AgCuGa2Te3Se (space group P1) by r2SCAN -> shear sound speed (polycrystalline) 1.974 km/s, elastic-constant Debye temperature TD 217.9 K
Zr4TiCrN6 (space group No. 156), oxygen dopant on a nitrogen site (O(N)) (site 3 of 6), substituted fraction x = 1/24 by r2SCAN -> mean density of states in a window of roughly ±0.4 eV centred on EF 0.300 states/eV per atom, spin polarization near EF -11.19 %, total magnetization of the cell 8.47 μB, max. atomic spin moment ms 2.374 μB
Y3NiSn5 (space group No. 157) by PBEsol -> mean density of states in a window of roughly ±0.4 eV centred on EF 0.603 states/eV per atom
In8Al2AsPSb8 (space group No. 21) by r2SCAN -> cell volume per atom 32 Å3/atom
Ta2NbB6 (space group No. 162), neutral vacancy on the tantalum sublattice (V(Ta)), 27-site supercell by PBEsol+DMFT -> largest persistent d-electron local moment in the paramagnet 0.003 μB, instantaneous d-shell moment (maximum over sites) 1.673 μB
Mg2CdY3Au2Ag (space group No. 38) by MACE-MPA-0 (machine-learned potential) -> bulk elastic modulus 66 GPa
CdPtRh2O6 (space group No. 65), nitrogen dopant on an oxygen site (N(O)) (2-fold site), substituted fraction x = 1/24 by r2SCAN -> mean density of states in a window of roughly ±0.4 eV centred on EF 0.558 states/eV per atom
CsMgInAs2 (space group C2/m) by vdW-DF-cx (remark: doubtful: it includes the strain energy of another functional's geometry) -> formation energy -0.5 eV atom⁻¹
TaNb5C6 (space group No. 155), boron dopant on a carbon site (B(C)) (site 3 of 3), substituted fraction x = 1/12 by r2SCAN -> unit-cell parameter a 6.427 Å, lattice parameter c 13.34 Å, average bond length at the dopant site (5 nearest neighbors) 2.209 Å, lattice volume change on a per-atom basis 0.796 %
TiV8Mo3 (space group No. 156) by r2SCAN+SOC -> mean density of states in a window of roughly ±0.4 eV centred on EF 0.731 states/eV per atom
Y2Cu4AlGe3 (space group No. 115), indium dopant on an aluminum site (In(Al)), substituted fraction x = 1/4 by HSE06 -> ΔE_sub 0.6 eV
B2 ScCo, (110) face, t_film = 10.9 Å by LDA -> max. atomic spin moment ms 0.001 μB
HfZr2N (space group No. 71), neutral oxygen interstitial (O(i)), 36-site supercell by r2SCAN -> maximum displacement of a host atom from its unrelaxed position 0.094 Å
PtAuAg2 (space group C2/m), (010) surface, 8.5 Å film by r2SCAN+SOC (remark: doubtful: it includes the strain energy of another functional's geometry) -> surface energy 1.3 J/m²
NbVMo2 (space group No. 225) by PBEsol -> mean density of states in a window of roughly ±0.2 eV centred on EF 0.664 states/eV per atom, avg. Fermi velocity vF 6.855 10⁵ m/s, GH 82.54 GPa, VRH Young's modulus 221.7 GPa, elastic constant C11 399.9 GPa, elastic constant C12 152.6 GPa
FeCoPtNi (space group I-4m2), (100) surface, 7.3 Å film by HISS -> calculated band gap 0.0 eV
MgCr4S8 (space group R-3m), Fe substituting for Cr (site 2 of 2), 1 in 8 by WC (remark: doubtful: it includes the strain energy of another functional's geometry) -> ΔE_sub 1.0 eV
MgTiAu4 (space group No. 123), (110) face, t_film = 4.8 Å by r2SCAN+SOC (remark: doubtful: it includes the strain energy of another functional's geometry) -> surface energy 1.1 J/m²
monoclinic ZrO2 (space group P21/c) by PBEsol -> formation energy -3.6 eV atom⁻¹; vs experimental value: formation enthalpy -1080 kJ/mol (monoclinic, 298 K)
Ag2ZnF5 (space group No. 63), (001) face, t_film = 10.6 Å by MS-B86bl -> E_vac − EF 6.7 eV
PtCu5Zn6 (space group No. 71), (001) face, t_film = 5.7 Å by PBEsol -> surface energy 1.5 J/m²
lithium orthotantalate (Li3TaO4) (space group No. 13), nitrogen dopant on an oxygen site (N(O)) (5-fold site), substituted fraction x = 1/16 by PBEsol -> ΔE_sub 5.4 eV
Sn2Ge3Te5 (space group No. 8), neutral copper interstitial (Cu(i)), 40-site supercell by r2SCAN -> calculated width of the largest electronic gap close to EF 0.412 eV, calculated gap between the highest occupied and lowest unoccupied levels 0.000 eV
hexagonal Ga2S3 (space group P61), C substituting for S (site 3 of 3), 1 in 18 by LDA -> calculated width of the largest electronic gap close to EF 1.051 eV, calculated gap between the highest occupied and lowest unoccupied levels 1.051 eV; vs experimental value: undoped Ga2S3 (α): optical gap 3.42 eV (77 K)